Q: What does LDA give for Ta- and N-doped o-HfO₂ (Pca2₁), Ta on 3.12% of cation sites and N on 1.56% of anion sites (zero external stress, random alloy modelled by one Hf₃₁TaO₆₃N SQS) (remark: not checked against measurements)?
A: The ε∞ (mean) is 5.25.

Q: What does HSE06 give for tetragonal (P42/nmc) HfO2 with Y on 12.5% of the cation sites and compensating vacancies on 3.12% of the O sites, with the dopants clustered on neighbouring sites (σ = 0, Hf₂₈Y₄O₆₂ supercell) (remark: not checked against measurements; the tetragonal cell is distorted, and is tetragonal only on average; the cell is held, and may deform if free)?
A: The ε∞ (mean) is 4.32.

Task: estimate the PBEsol result for monoclinic (P21/c) ZrO2 with Se on 6.25% of the anion sites (σ = 0, Zr₃₂O₆₀Se₄ supercell) (remark: not checked against measurements).
Answer: ε∞ (mean) 6.20

Q: What does LDA give for HfO₂ in the polar orthorhombic Pca2_1 structure with Y replacing 12.5% and Ti replacing 6.25% of the cations, charge-balanced by vacancies on 3.12% of the O sites (zero external stress, random alloy modelled by one Hf₂₆Y₄Ti₂O₆₂ SQS) (remark: not checked against measurements; the polar phase is strongly distorted)?
A: The ε∞ (mean) is 5.13.